Computed values

1. Li2Ga2SiS6 (Cc): LDA (remark: doubtful: it includes the strain energy of another functional's geometry) formation energy per atom -1.00 eV atom⁻¹
2. CaBeNH (P3m1): RPA@r2SCAN formation energy per atom -0.69 eV atom⁻¹
3. AgBiTe2 (R3m): HSE06 (remark: doubtful: it includes the strain energy of another functional's geometry) formation energy per atom -0.07 eV atom⁻¹
4. LiZrRhGe (F-43m): PET-OMAD-S (machine-learned potential) formation energy per atom -0.76 eV atom⁻¹